Calculated properties

formula, symmetry, system, method, remark, result
monoclinic HfO₂, -, "Nb(Hf)–Si(Hf) pair, charge 0, spin 1/2, about C1 symmetry, nucleus: O with 3 Hf at 2.11 to 2.24 Å and 1 Nb at 2.21 Å, 2.21 Å from the atom with the most spin", PBEsol on HSE06 geometries, -, ¹⁷O Fermi contact term 1.02 MHz; anisotropic part b of the ¹⁷O hyperfine interaction (A∥ = a_iso + 2b) -3.94 MHz; ¹⁷O quadrupole coupling constant -1.21 MHz; atomic spin population (Voronoi partitioning) 0.035 electrons
theta-Al2O3, C2/m, "N on O's site next to a vacancy of Al, charge +3, spin 1/2, on the Al site with 4 O at a mean 1.77 Å and the O site with 3 Al at a mean 1.83 Å, about Cs symmetry, nucleus: O with 3 Al at 1.76 to 1.86 Å, 2.99 Å from the atom with the most spin, mean of 2 alike", HSE06, -, ¹⁷O Fermi contact term -3.93 MHz; anisotropic part b of the ¹⁷O hyperfine interaction (A∥ = a_iso + 2b) -1.38 MHz; ¹⁷O quadrupole coupling constant 3.63 MHz; electric field gradient asymmetry parameter 0.33; atomic spin population (Voronoi partitioning) 0.006 electrons; p-projected spin magnetization within the atom's PAW sphere 0.005 electrons
monoclinic ZrO₂, P2₁/c, "Y(Zr)–Y(Zr) pair, charge -1, spin 1/2, about C1 symmetry, nucleus: O with 3 Zr at 2.06 to 2.17 Å, 2.69 Å from the atom with the most spin", HSE06, this charge is never the stable one, ¹⁷O Fermi contact term -13.8 MHz; anisotropic part b of the ¹⁷O hyperfine interaction (A∥ = a_iso + 2b) -12.6 MHz; ¹⁷O quadrupole coupling constant -1.52 MHz; electric field gradient asymmetry parameter 0.63; atomic spin population (Voronoi partitioning) 0.073 electrons; integrated s spin density inside the atomic PAW sphere 0.002 electrons